Q: What does PBE+D3 give for LaBiAl2O6 (P4/nbm, #125) (remark: doubtful: it includes the strain energy of another functional's geometry)?
A: The energy relative to the ordered I-42m structure is 3.409 meV atom⁻¹.

Q: What does PBE+D3 give for ordered InAs0.75Sb0.25 (Pc, #7) (remark: doubtful: it includes the strain energy of another functional's geometry)?
A: The energy relative to the ordered I-42m structure is 1.365 meV atom⁻¹.

Task: estimate the r2SCAN+rVV10 result for Hf3ZrO8 (Pmm2).
Answer: energy relative to the ordered I-42m structure -0.084 meV atom⁻¹